Computed values

The band of the scissor of NH2 bonded to Mo (one mode per cell) at the reacting site after the step N-MoF5* + NH3 → N-MoF4(NH2)* + HF (earlier: MoF6 binds at N-H and loses F as HF; one surface proton had also moved) on β-Si3N4(0001) with 6.0 NH2 and 6.0 NH per nm² (1.5 nm² cell) was studied in r2SCAN+rVV10 (remark: such values missed their lab check in r2SCAN+rVV10; the product may have lower forms), where its harmonic wavenumber equals 1520 cm-1 and its harmonic wavenumber with D in place of H equals 1144 cm-1.
Within r2SCAN, the H-decorated (11-23)[1-100] symmetric tilt grain boundary in hcp Ru (interstitial solute, N/A = 3.63 nm⁻²) (remark: the solute changed the boundary's structure) is found to have a shortest H-Ru distance of 1.86 Å, a Bader charge of the H solute of -0.19 e and an expansion normal to the boundary, relative to the clean one of 0.06 Å.
Ir solute substituting for Mo at the screw dislocation with Burgers vector 1/2⟨111⟩ in Mo (molybdenum) [Im-3m, no. 229] (slip vector 1/2⟨111⟩, line sense along ⟨111⟩, one defect per 8.1 Å of dislocation length) was studied in PBEsol, where its distance from Ir to its nearest atom (at the core) equals 2.65 Å, its Löwdin charge of Ir (at the core) equals 0.21 e, its distance of its best site from the core's centre equals 1.6 Å and its excess Voronoi volume of its best site in the clean core equals 3.3 %.
Within r2SCAN, C migration by the interstitial mechanism in Ni2Al3 [P-3m1] (at the highest saddle for diffusion in three dimensions, C next to 2 Ni and 3 Al) (remark: rough, from a coarse k-mesh) is found to have a relaxation volume of 11.4 Å³.
Within r2SCAN on HSE06 geometries, Zr on Hf's site in monoclinic HfO2 [P21/c] (charge -1, spin 1/2, about C1 symmetry, nucleus: Hf with 7 O at 2.03 to 2.24 Å, 3.34 Å from the atom with the most spin) is found to have a net spin on the atom (in its Voronoi cell) of 0.051 electrons.
The removal of one surface atom as NF3(g) on initially bare TiN(100), after adsorbing 11.2 F per nm² (0.71 nm² cell) was studied in rev-vdW-DF2//r2SCAN+rVV10 (remark: not checked against measurements; an upper bound; the slab may be too thin), where its removal energy (at the easiest site found, with any ligands taken from the surface) equals 12.20 eV.
Within r2SCAN-D4/SMD//B3LYP-D4 with no outer waters and a literature proton hydration energy, the aqueous half-reaction [Cu(H2O)6]³⁺ + e⁻ ⇌ [Cu(H2O)6]²⁺ (remark: the same calculation in ωB97M-V/SMD missed its lab check; the method's mean absolute error on like measurements is 0.26 V) is found to have a standard reduction potential vs SHE of 2.65 V.
TS(NiCl2 + H2O → NiH(OH)Cl2, gas-phase oxidative addition) (via the spin-triplet route) was studied in ωB97X-D3(BJ), where its magnitude of the imaginary frequency equals 721 cm-1, its total Hirshfeld charge on the first reactant's atoms equals 0.03 e and its net spin population on the first reactant's atoms equals 2.10.
An ordered monolayer of the carboxylic acid C19H38O2 (R-COOH → RCOO* + ½ H2, R = octadecyl) on pristine W(110) was studied in optB88-vdW on rev-vdW-DF2 geometries (remark: this kind of calculation missed its lab check; at one density or more, a carboxylate has bent over, and binds through its carbon too), where its packing density with the lowest energy per molecule (out of 3.54, 4.04 and 4.72) equals 3.54 molecules/nm².
a freestanding (001)-oriented monoclinic ZrO2 (P21/c) thin film with a thickness of 4 cation layers (2 H2O adsorbed on each surface per 27 Å² cell) was studied in r2SCAN+rVV10 (remark: not checked against measurements), where its mean bond length of OH bound to 2 cations (at the surface) equals 2.20 Å, its mean Bader charge of OH bound to 2 cations (at the surface) equals -0.71 e, its mean bond length of H2O bound to 1 cation (at the surface) equals 2.38 Å and its mean Bader charge of H2O bound to 1 cation (at the surface) equals 0.01 e.
The reaction SiH3Cl(g) → SiH3* + Cl* (dissociative adsorption) at two neighbouring top atoms (bare Si and bare Si) on otherwise H-covered Si(111) (1.15 nm² cell) was studied in r2SCAN+rVV10 (remark: not checked against measurements), where its adsorption energy before reaction (negative if bound) equals -0.26 eV and its reaction energy (from the separated reactants to the product) equals -2.60 eV.
Within r2SCAN, an O atom (bonded to 3 In and 1 Zn; 2.69 Å from the defect) at an O vacancy holding one H (charge -1; as H on metal; the missing O was bonded to 3 In; nearest metals In at 2.0 Å, In at 2.2 Å, In at 2.3 Å, Ga at 3.2 Å and Zn at 3.6 Å) in reduced-density amorphous InGaZnO4 (ρ = 4.75 g cm⁻³) (remark: such values missed their lab check; a learned potential made the glass; it may ionize in a larger cell; metals trap two of the electrons, and in HSE06 such forms are almost never as stable as charge +1) is found to have a quadrupole coupling C_Q of ¹⁷O of 1.96 MHz and a field-gradient asymmetry η of 0.53.
Zr on Ga's site in beta-Ga2O3 [C2/m] (octahedral Ga site, charge +1, no free-carrier scattering, 1e20 defects/cm³) was studied in r2SCAN + T-matrix and Boltzmann transport (remark: this method missed its lab check on dopants that give free carriers), where its mean phonon-defect scattering rate from the mass change alone (1.5 THz) equals 0.044 ns⁻¹, its mean phonon-defect scattering rate from the mass change alone (2 THz) equals 0.18 ns⁻¹, its mean phonon-defect scattering rate from the mass change alone (3 THz) equals 1.2 ns⁻¹, its mean phonon-defect scattering rate from the mass change alone (4 THz) equals 7.2 ns⁻¹ and its mean phonon-defect scattering rate from the mass change alone (6 THz) equals 5.4 ns⁻¹.
The band of the O-H stretch of OH bonded to Si (2 modes per cell) at the reacting site after the step O-H* + O-HfCl3* → (O)2HfCl2* + HCl (earlier: HfCl4 binds at O-H and loses Cl as HCl) on amorphous SiO2 with 4.1 OH/nm² (1.5 nm² per periodic cell) was studied in r2SCAN+rVV10 (remark: such values missed their lab check in r2SCAN+rVV10; one small patch, and a learned potential made the glass; the product may have lower forms), where its harmonic wavenumber (intensity-weighted mean) equals 3831 cm-1, its anharmonic wavenumber (Morse estimate) equals 3645 cm-1 and its harmonic wavenumber with D in place of H equals 2790 cm-1.
Within r2SCAN+rVV10, o-Hf0.5Zr0.5O2 (Pca2₁, polar) (coherently strained (001) film, -3% biaxial, disorder represented by one Hf16Zr16O64 quasirandom cell, single ferroelectric domain, 1-axis long, 3-axis parallel to the fluorite-referenced polarization) (remark: not checked against measurements; functionals disagree widely) is found to have a piezoelectric constant e33 of -0.55 C/m².
Within HISS, O vacancy near the amorphous HfO2/amorphous InGa3Zn2O8 interface (at a depth of 5.8 Å in amorphous HfO2 from interface 1, 4-fold coordinated by Hf) (remark: one site in one model; shallow levels aren't counted; a lower structure may be missing) is found to have a stable charge across the gap of amorphous InGa3Zn2O8 of 2 e.
The reaction O-H* + TiCl4 → O-TiCl3* + HCl on amorphous TiO2 with 4.1 OH per nm² (1.46 nm² cell) was studied in r2SCAN+rVV10 (remark: not checked against measurements; one patch of a glass that a learned potential made), where its reaction energy (from the separated reactants to the adsorbed products) equals -1.27 eV, its reaction energy (from the separated reactants to the separated products) equals -0.79 eV and its desorption energy of the gaseous product equals 0.48 eV.
Within DD-RSH-CAM, Cu on the B site in BN [F-43m] (remark: this method missed its lab check on levels) is found to have an emission width at 300 K (electron capture at charge 0) of 0.61 eV.
B_{As} in zinc-blende aluminum arsenide (net charge -2 per defect, number density 1 x 10^20/cm^3, scattering by free charge carriers excluded) was studied in HSE06 (partly with r2SCAN force constants) + T-matrix and Boltzmann transport (remark: the same calculation in r2SCAN missed its lab check on dopants that give free carriers; the defect's scattering is probably a little low), where its lattice thermal conductivity at 200 K equals 72.4 W/(m K), its lattice thermal conductivity at 400 K equals 40.2 W/(m K) and its lattice thermal conductivity at 600 K equals 27.9 W/(m K).
Fe_{Al} in wurtzite aluminum nitride [P6_3mc, no. 186] (charge state +1, 4 unpaired electrons) was studied in PBEsol, where its distance from Fe to N (the nearest N) equals 1.86 Å and its distance from Fe to N (the 2nd to 4th nearest N) equals 1.90 Å.
Within B2GP-PLYP-D3(BJ)//ωB97X-D3(BJ), gaseous SnCl(NMe2)2 (name: chlorobis(dimethylamido)tin) (remark: not checked against measurements) is found to have a vertical ionization energy of 7.44 eV, a vertical electron affinity of 2.02 eV, an adiabatic electron affinity of 2.69 eV and an anion vertical detachment energy of 3.29 eV.
the gas-phase dissociative electron attachment e⁻ + HfCl(NH2)3 → HfCl(NH2)2⁻ + NH2 was studied in B2GP-PLYP-D3(BJ)//ωB97X-D3(BJ) (remark: not checked against measurements), where its thermochemical threshold energy at 0 K equals 4.00 eV.
Within RPBE//rev-vdW-DF2, the reaction SiHF2* → SiHF* + F* on Rh(211) (remark: not checked against measurements) is found to have a reaction energy (each species adsorbed separately) of 0.14 eV.
A Si atom (bonded to 1 H at 1.49 Å and 3 Si at 2.34 to 2.37 Å; 0.7 Å into the Si from the interface) in a stack of nitrided SiO2 film on the Si(110) substrate was studied in PBEsol ΔSCF on HSE06 geometries (remark: atoms' shifts narrowly missed their lab check; one small model of the interface; the frozen core made Si's shifts 12% too large in test molecules), where its core-level Si 2p binding-energy shift (relative to the mean line inside the Si) equals -0.09 eV, its initial-state part of the Si 2p shift (relative to the mean line inside the Si) equals -0.41 eV and its final-state (screening) part of the Si 2p shift (relative to the mean line inside the Si) equals 0.32 eV.
wurtzite AlN with Zn on 16.7% of the cation sites and Si on 16.7% of the cation sites ((0001) film at +1% biaxial strain, one quasi-random Al32Zn8Si8N48 cell, single domain) was studied in LDA (remark: not checked against measurements), where its elastic constant C11 equals 362 GPa, its elastic constant C12 equals 126 GPa, its elastic constant C13 equals 110 GPa, its elastic constant C33 equals 356 GPa and its elastic constant C44 equals 108 GPa.
Within binary-encounter-Bethe (BEB) theory on Hartree-Fock orbitals with an ωB97M-V threshold, gaseous In(EtCp)Me2 (name: (ethylcyclopentadienyl)dimethylindium) (remark: not checked against measurements) is found to have a total electron-impact ionization cross section at 50 eV of 24.9 Å², a total electron-impact ionization cross section at 70 eV of 26.4 Å², a total electron-impact ionization cross section at 100 eV of 25.6 Å², a total electron-impact ionization cross section at 200 eV of 20.4 Å², a total electron-impact ionization cross section at 500 eV of 12.0 Å² and a total electron-impact ionization cross section at 1000 eV of 7.33 Å².
Al(N(CH3)2)2I/γ-TiAl(110) (Al-terminated) was studied in optB88-vdW//rev-vdW-DF2 (remark: the same calculation in rev-vdW-DF2 missed its lab check), where its adsorption energy (negative if bound) equals -2.95 eV and its formation energy (against Al(s), CH4(g), NH3(g), HI(g) and H2(g)) equals -0.96 eV.
the gas-phase reaction Ti(NMe2)4 + H2 → TiH(NMe2)3 + HNMe2 was studied in PBE0-D3(BJ), where its magnitude of the transition state's imaginary frequency equals 990 cm-1, its H-H distance in the transition state (breaking bond) equals 0.966 Å, its Ti-N distance in the transition state (breaking bond) equals 2.091 Å, its N-H distance in the transition state (forming bond) equals 1.389 Å and its Ti-H distance in the transition state (forming bond) equals 1.940 Å.
Within HSE06 on r2SCAN+rVV10 geometries, the (31-40)-plane 180° domain wall of wz-CdSe (IDB* inversion domain boundary, kinks every 3½ unit cells, wall step by motion of these kinks) (remark: not checked against measurements) is found to have a wall energy of 97.2 mJ/m² and a barrier for the whole wall to move one step of 44.0 mJ/m².
the MoOCl4···HOSiH2OSiH2OH reactant complex on the gas-phase pathway to MoO(OSiH2OSiH2OH)Cl3 + HCl (singlet; second reactant: a molecular model of a pair of neighbouring silanols; surface modeled: silica) was studied in ωB97M-V//ωB97X-D3(BJ) (remark: not checked against measurements), where its enthalpy at 298 K relative to the separated reactants equals -69.2 kJ/mol.
An ordered monolayer of the phosphonic acid C18H39O3P (R-PO(OH)2 → RPO3H* + ½ H2, R = octadecyl) on pristine Ag(111) was studied in BEEF-vdW on rev-vdW-DF2 geometries (remark: not checked against measurements; a small difference, which magnifies errors), where its reaction energy per added molecule (on going from 3.47 to 3.97 per nm², negative if favourable) equals -0.6 eV and its reaction energy per added molecule (on going from 3.97 to 4.63 per nm², negative if favourable) equals -1.1 eV.
The reaction Zn* + 2 F* + 2 Sn(acac)2(g) → Zn vacancy + Zn(acac)2(g) + 2 SnF(acac)(g) at a top Zn atom (originally bonded to 5 F) on ZnF2 surface with (110) orientation (1.65 nm² slab cell) was studied in r2SCAN+rVV10 (remark: this method missed its lab check on which materials etch), where its overall reaction energy per atom removed equals 2.47 eV.